Simulation summary

[RPA@r2SCAN] zirconium telluride Zr3Te2 (space group I4/mmm, no. 139): energy of formation = -0.83 eV/atom
[r²SCAN] cesium aluminum sulfide CsAlS2 (space group C2/c, no. 15), uniaxial strain ∥ [010]: +0.8%: lattice constant a = 7.515 Å, lattice constant b = 12.49 Å, lattice constant c = 5.788 Å, density = 2.958 g/cm³, mean distance to the nearest neighbour = 2.620 Å, shortest distance from Cs to its first shell of neighbours = 3.713 Å